## a Si dangling bond (backed by three Si) near the interface of HfSiO4 on Si(001), 0.5 Å into the Si from interface 2, the lower (001) face of Si against HfSiO4, total charge 0, reaction: Si• + HCl → Si-Cl + H
LC-ωPBE results
remark: one path at one site in one model; a route with other bond changes is lower; the released atom ends up bonded, not free; not checked against measurements
saddle-point energy relative to the neutral dangling bond and HCl at infinite separation: 1.48 eV

## a Si dangling bond (backed by three Si) near the interface of Al2O3 on Si(001), 0.5 Å into the Si from interface 2, the lower (001) face of Si against Al2O3, total charge 0, reaction: among the atoms of Si• + HCl, a step that breaks O-H
hybrid DFT (HSE06) results
remark: one path at one site in one model; a more direct path may be much lower; an end point may not be fully relaxed; more than one step, with one saddle converged; not checked against measurements
saddle-point energy relative to the neutral dangling bond and HCl at infinite separation: 0.84 eV

## SiO2 on Si0.5Ge0.5(001) strained to Si, Si dangling bond (backed by two Si and one Ge, a centre of the Pb family) near the interface, 0.9 Å into the Si0.5Ge0.5 from interface 1, total charge 0, reaction: Si• + HCl → Si-Cl + H
r2SCAN+rVV10 results
remark: one path at one site in one model; a route with other bond changes is lower; the released atom ends up bonded, not free; not checked against measurements
saddle-point energy relative to the neutral dangling bond and HCl at infinite separation: 0.69 eV

## Si•(O₂Si) dangling bond near the Si(111)/SiO2 boundary, 1.4 Å into the amorphous SiO2 from interface 1, total charge 0, reaction: Si• + HCl → Si-Cl + H
LC-ωPBE results
remark: one path at one site in one model; the released atom ends up bonded, not free; an end point may not be fully relaxed; more than one step, with one saddle converged; not checked against measurements
saddle-point energy relative to the neutral dangling bond and HCl at infinite separation: 0.95 eV